Simulation summary

r²SCAN run on VPd3 (Pm-3m), (111) surface, 11.1 Å film finished: work function = 4.60 eV
r²SCAN run on Cs2ScCoBr6 (P-3m1) finished: conduction-band effective mass = 0.87 m_e